Calculated properties

According to r²SCAN, Ca4MnHgO6 (#12) (remark: doubtful: the cell and its end members may not have kept one structure) has a ΔE_mix vs. Immm Ca2HgO3 and Immm Ca2MnO3 of -8.769 meV/atom.